Simulation summary

[r2SCAN] B replacing a host Si atom at the Σ5 (310)[001] symmetric tilt GB of diamond-cubic Si, substituting on the most compressed Si site, charge 0, one solute atom per 0.94 nm² (remark: not checked against measurements; a carrier is delocalized, so it depends on the cell's size): energy change on moving the solute from a substitutional site in bulk Si to the segregation site = -0.12 eV